{"formula": "WNbS3Se", "sg": "No. 6", "case": "isolated sheet, 1 layer", "xc": "HISS", "density of states within about 0.2 eV of the Fermi energy [states/eV per atom]": 0.292}
{"formula": "ZrHfN", "sg": "No. 156", "xc": "mBEEF", "density of states within about 0.2 eV of the Fermi energy [states/eV per atom]": 0.818, "mean Fermi speed [10⁵ m/s]": 2.952}
{"formula": "YRbO2", "sg": "No. 166", "case": "substitutional calcium impurity at the yttrium site (Ca(Y)), 1 in 7", "xc": "PBEsol", "M_tot per cell [Bohr magnetons]": 0.979, "highest spin magnetic moment among all atomic sites [Bohr magnetons]": 0.080}
{"formula": "SrP2", "sg": "No. 14", "case": "substitutional antimony impurity at the phosphorus site (Sb(P)) (site 2 of 3), 1 in 24", "xc": "r2SCAN", "unit cell dimension a [angstrom]": 6.183, "length of lattice vector b [angstrom]": 11.99, "lattice parameter c [angstrom]": 7.566, "mean distance between the dopant and its 2 nearest neighbours [angstrom]": 2.549, "lattice volume change on a per-atom basis [%]": 1.493}
{"formula": "Sr4TaSbN2O6", "sg": "Amm2", "xc": "PBEsol", "atomic volume [Å³/atom]": 14.6}
{"formula": "GeSb3", "sg": "No. 166", "xc": "LDA", "ΔH_f [eV atom⁻¹]": 0.10}
{"formula": "HfTiPt2Se8", "case": "sheet", "xc": "PBEsol", "electron affinity [eV]": 4.53}
{"formula": "CuO", "sg": "I4/m", "case": "(100) surface, 6.8 Å film", "xc": "HSE06", "remark": "doubtful: it includes the strain energy of another functional's geometry", "E_surf [J/m2]": 0.33}
{"formula": "AlCu2Zr5", "sg": "No. 139", "case": "(100) surface plane, 6.4 Å film", "xc": "HSEsol", "calculated band gap [eV]": 0.00}
{"formula": "AlInSe3", "case": "neutral vacancy on the selenium sublattice (V(Se)) (next to 1 Al) in a sheet, 45-atom cell", "xc": "PBEsol", "calculated largest spacing between adjacent energy levels near the Fermi level [eV]": 1.396, "calculated HOMO-LUMO gap [eV]": 1.396}
{"formula": "Al7P3As4", "sg": "No. 160", "case": "substitutional cadmium impurity at the aluminum site (Cd(Al)) (site 2 of 7), 1 in 21", "xc": "HSE06", "calculated largest spacing between adjacent energy levels near the Fermi level [eV]": 1.935, "calculated HOMO-LUMO gap [eV]": 0.000}
{"formula": "Ga2NiBa", "sg": "No. 63", "case": "(001) surface plane, 10.6 Å film", "xc": "r2SCAN", "mean nearest-neighbour (NN) spacing [angstrom]": 2.622, "vertical distance between the film's topmost and bottommost nuclei [angstrom]": 9.101, "minimum atomic pair distance r_min [angstrom]": 2.352}
{"formula": "YScSb2", "sg": "P-3m1", "xc": "MVS", "calculated band gap [eV]": 0.00}
{"formula": "4Hc-tantalum(IV) selenide", "xc": "HSEsol", "density of states within about 0.4 eV of the Fermi energy [states/eV per atom]": 0.553}
{"formula": "InGaAl2S6", "sg": "R3", "xc": "GW (G0W0@PBE)", "calculated band gap [eV]": 2.52}
{"formula": "FeCrSi", "sg": "No. 216", "case": "(110) surface plane, 9.4 Å film", "xc": "HSE06", "work function Φ [eV]": 4.44}
{"formula": "Nb2WMo8", "sg": "C2/m", "case": "(110) surface, 9.3 Å film", "xc": "r²SCAN+SOC", "calculated band gap [eV]": 0.00}
{"formula": "Nb2ZrSnS8", "sg": "No. 156", "case": "neutral vacancy on the sulfur sublattice (V(S)) (site 3 of 8), 48-atom cell, from the pure elements", "xc": "rVV10", "E_f [eV]": 3.69}
{"formula": "CrTi3Cu2S8", "sg": "No. 166", "case": "substitutional antimony impurity at the sulfur site (Sb(S)) (next to 1 Cu and 3 Ti), 1 in 16", "xc": "MACE-MPA-0 (machine-learned potential)", "remark": "not the ground state", "ΔE_sub [eV]": 2.38}
{"formula": "Pt2RuNb", "sg": "No. 123", "case": "substitutional molybdenum impurity at the ruthenium site (Mo(Ru)), 1 in 8", "xc": "PBEsol", "density of states within about 0.4 eV of the Fermi energy [states/eV per atom]": 0.616}
{"formula": "AlScN2", "sg": "No. 115", "xc": "HSE06", "shear modulus (VRH average) [GPa]": 66.31, "E_VRH [GPa]": 176.7, "AlN–ScN mixing energy (F-43m endmembers as reference) [meV atom⁻¹]": 111.4, "Voigt-Reuss-Hill Poisson ratio ν_VRH": 0.332, "longitudinal acoustic velocity (polycrystalline average) [km/s]": 8.850, "transverse acoustic velocity v_T in polycrystalline form [km/s]": 4.438}
{"formula": "Pt2MnTa", "sg": "No. 139", "xc": "PET-OMat-S (machine-learned potential)", "lowest zone-centre optic mode frequency (negative when imaginary) [cm-1]": 102.1}
{"formula": "Cd2SSe", "sg": "Pm", "case": "neutral Se vacancy (site 2 of 3), 24-atom cell", "xc": "HSE06", "calculated largest spacing between adjacent energy levels near the Fermi level [eV]": 1.952, "calculated HOMO-LUMO gap [eV]": 1.952}
{"formula": "Ni2CoMgC", "sg": "No. 123", "case": "neutral vacancy on the nickel sublattice (V(Ni)), 30-atom cell, from the pure elements", "xc": "PBEsol", "E_f [eV]": 0.85}